- Tl2Hg4AlBr3Cl6 in P1: HSEsol E_f -0.95 eV atom⁻¹
- molybdenum(III) fluoride in R-3c, temperature: 300: Boltzmann equation in r2SCAN+U average frequency-normalised phonon broadening at 300 K at the r2SCAN+U level 2.4 %, relative contribution of phonon coherences to the lattice thermal conductivity at 300 K (BTE, r2SCAN+U) 4.47 %